Calculated properties

r2SCAN+rVV10 run on a shorted capacitor of polar (Pca21) HfO2 (001) between NiSi2(110) electrodes, 8 cation planes thick, fluorite-type NiSi2 strained to fit the film, abrupt single-domain model, polarization counted from cubic fluorite, polarized from bottom to top, with one O moved from the film's outermost layer into the electrode at the bottom interface, one per 79 Å², neutral cell (remark: not checked against measurements) finished: d(vacancy–nearest Si) after relaxation = 1.44 Å, d(vacancy–nearest O) after relaxation = 2.66 Å, d(vacancy–nearest Ni) after relaxation = 2.99 Å, d(vacancy–nearest Hf) after relaxation = 2.15 Å, nearest Si distance from the moved O, relaxed geometry = 1.65 Å, nearest Ni distance from the moved O, relaxed geometry = 1.89 Å